Simulation summary

ensemble Monte Carlo (on r²SCAN's valleys corrected by HSE06) predicts that BeInAlS$_4$ (I$\bar{4}$, No. 82) (bands: hse06, direction: fastest, kelvin: 300, field: 100, length: 50) has a maximum electron drift velocity of 1.55 10⁷ cm/s, a field strength at which the electron drift velocity rises to 90% of its maximum of 99 kV/cm, a drop in electron drift velocity from its peak to its value at twice the peak field of 18 %, a drift velocity of electrons in an electric field of 100 kV/cm of 1.40 10⁷ cm/s, an average energy per electron in an electric field of 100 kV/cm of 0.104 eV and an average electron transit velocity for the first 50 nm traveled in a 100 kV/cm field of 1.33 10⁷ cm/s.